Computed values

Crystal  Theory  Remark  Reaction barrier referenced to the separately adsorbed reactants [eV]
the reaction MoO(OH)* + H* → MoO* + H2O* on Mo(110)  r²SCAN+rVV10//rev-vdW-DF2  the same calculation in rev-vdW-DF2 missed its lab check; the saddle is only one stage's, and another may be higher; DFT didn't follow the whole path  1.96
cyclo[CCCH2CH2CHCHCH2CH2](ads) + O(ads) → cyclo[CCCH2CH2CHCHCH2CH](ads) + OH(ads) on Ru(0001)  optB88-vdW//rev-vdW-DF2  the same calculation in rev-vdW-DF2 missed its lab check  1.54